Computed values

orthorhombic ordered Mg0.5Cd0.5S (Pna21); HSE06; formation energy -1.2 eV/atom
cubic Hf3WOs2N (Fd-3m); r2SCAN; formation energy -0.9 eV/atom
orthorhombic ThTe2 (Pnma); r2SCAN; formation energy -1.4 eV/atom
monoclinic CaMgSnSiP4 (Pc); r2SCAN; formation energy -0.6 eV/atom
orthorhombic Mg2Zr3N5 (Immm); PBEsol; formation energy -1.6 eV/atom
cubic ScTiAl4 (F-43m); r2SCAN; formation energy -0.4 eV/atom
Ni4Zn2AlGe (I4/mmm); r2SCAN; formation energy -0.3 eV/atom
monoclinic YAl2BO6 (P21/c); r2SCAN; formation energy -3.3 eV/atom
monoclinic La3CuO6 (P2/m); r2SCAN+U; formation energy -3.0 eV/atom
orthorhombic LaNiIn2 (Cmcm); r2SCAN; formation energy -0.5 eV/atom
orthorhombic Y5CuAgBi (Fmmm); PBEsol; formation energy -0.4 eV/atom
monoclinic LaNbO4 (P21/c); HSE06; formation energy -3.2 eV/atom